Calculated properties

## NaCdAs in F-43m, #216, (110) facet, 13.8 Å thick film
SCAN+rVV10 results
EA: 3.45 eV

## Ni6InSn in P-6m2, #187, Va_Ni^{×} center (site 2 of 2), 24-atom host supercell
LAK results
mean density of states in a window of roughly ±0.4 eV centred on E_F: 1.008 states/eV per atom

## MgZnO2 in Pmc21, #26, Zn_i^{×} center, 32-atom host supercell
HSE06 hybrid DFT results
theoretical largest gap near E_F: 2.076 eV
theoretical E_gap (HOMO-LUMO): 1.188 eV
experimental value: Mg0.5Zn0.5O (alloy): band gap = 4.5 eV (film, metastable solid solution)

## Mn3IrPt11Ga in P4mm, #99
r2SCAN meta-GGA results
mean density of states in a window of roughly ±0.4 eV centred on E_F: 0.651 states/eV per atom
spin polarization ratio near the Fermi energy: 17.69 %
largest single-site spin moment (m_max): 4.122 Bohr magnetons

## Hg5SeTe4 in I-4, #82, (100) facet, 15.3 Å thick film
DFT-LDA results
remark: doubtful: it includes the strain energy of another functional's geometry
surface energy γ: 0.40 J/m²

## Ti3AuH3 in Pm-3n, #223, Ga_Au center, 1 out of 4
r2SCAN meta-GGA results
lattice parameter a: 5.265 Å
doped-site bond distance d_avg, averaged over the 24 nearest neighbours: 2.937 Å
relative change in volume per atom: -0.229 %

## β-Zn2V2O7 in C2/m
HSE06 hybrid DFT results
theoretical electronic band gap: 3.44 eV

## TaSn4S7Se3 in P3m1, #156
DFT-LDA results
mean density of states in a window of roughly ±0.4 eV centred on E_F: 0.186 states/eV per atom

## Nb2Ir9Rh in P4/mmm, #123, Au_Ir center (site 2 of 4), dopant: Au, 11.1%
r2SCAN meta-GGA results
mean density of states in a window of roughly ±0.4 eV centred on E_F: 0.811 states/eV per atom

## FrRbCu2Te2 in Cm, #8, (010) facet, 4.3 Å thick film
r2SCAN meta-GGA results
average nearest-neighbor distance: 2.801 Å
film thickness (nucleus to nucleus): 4.242 Å
minimum distance between any two atoms: 2.318 Å

## Cd3HgS3Se in Amm2, #38, As_Se center, 1 out of 4
DFT (PBEsol) results
theoretical E_gap (HOMO-LUMO): 0.000 eV

## BiF2Cl, film, in (001) orientation,, ~14 Å thick, indexed on the ordered crystal's axes, outermost F replaced by H
r2SCAN meta-GGA results
EA: 3.70 eV